r²SCAN predicts that Al3CoSc3Si2 in P-62m, hexagonal has a 300 K lattice-scattering resistivity in the basal plane of 31.31 micro-ohm cm, a phonon contribution to the c-axis resistivity at 300 K of 29.08 micro-ohm cm, a dimensionless electron–phonon coupling λ_el-ph of 0.225 and an electronic mean free path ℓ at 300 K of 9.723 nm.